{"formula": "monoclinic KAgGe2H6", "sg": "Pm, No. 6", "xc": "DFT-HSE06", "⟨d⟩ from the Ag site to its 9 NNs [Å]": 2.816}
{"formula": "monoclinic Ni3AgSn3", "sg": "Cm, No. 8", "xc": "DFT-r2SCAN", "⟨d⟩ from the Ag site to its 9 NNs [Å]": 2.814}